Calculated properties

Compound, Method, Nb height above the topmost atoms of the clean surface [Å], Displacement Δr of Nb from its nominal lattice site [Å], Closest niobium–nickel contact distance [Å], Closest niobium–aluminum contact distance [Å], Bader effective charge of Nb [e], max. host atom displacement [Å]
substitutional Nb at a top-layer Al site of the Al-terminated NiAl(100) surface, rev-vdW-DF2, 0.31, 0.31, 2.64, 2.83, 0.52, 0.09